Computed values

At the r²SCAN+rVV10 level, Cs2OsO2Br4 (space group I4/mmm) shows a Bader volume averaged over Cs sites of 38.0 Å3, a Bader volume averaged over Os sites of 13.0 Å3, a Bader volume averaged over O sites of 20.1 Å3 and a Bader volume averaged over Br sites of 36.8 Å3. At the r2SCAN level, Zr4CN3 (space group Pm-3m) shows a Bader volume averaged over Zr sites of 11.5 Å3, a Bader volume averaged over C sites of 14.2 Å3 and a Bader volume averaged over N sites of 12.8 Å3. At the r²SCAN+rVV10 level, BaPdP (space group P21/c) shows a Bader volume averaged over Ba sites of 27.4 Å3, a Bader volume averaged over Pd sites of 22.2 Å3 and a Bader volume averaged over P sites of 25.0 Å3. At the r2SCAN level, Y2MgGa2 (space group P4/mbm) shows a Bader volume averaged over Y sites of 18.1 Å3, a Bader volume averaged over Mg sites of 13.4 Å3 and a Bader volume averaged over Ga sites of 33.6 Å3. According to r²SCAN+U, InWO2 (space group C2/m) has a Bader volume averaged over In sites of 22.3 Å3, a Bader volume averaged over W sites of 13.0 Å3 and a Bader volume averaged over O sites of 11.9 Å3. At the r2SCAN level, Ti4Rh2Pd3 (space group C2/m) shows a Bader volume averaged over Ti sites of 10.0 Å3, a Bader volume averaged over Rh sites of 19.7 Å3 and a Bader volume averaged over Pd sites of 18.7 Å3. According to r2SCAN, RhCu2Zn (space group I-4m2) has a Bader volume averaged over Rh sites of 16.2 Å3, a Bader volume averaged over Cu sites of 11.4 Å3 and a Bader volume averaged over Zn sites of 11.0 Å3. At the r2SCAN level, SrPt2SnSi (space group P4/nmm) shows a Bader volume averaged over Sr sites of 17.5 Å3, a Bader volume averaged over Pt sites of 25.6 Å3, a Bader volume averaged over Sn sites of 21.1 Å3 and a Bader volume averaged over Si sites of 12.6 Å3.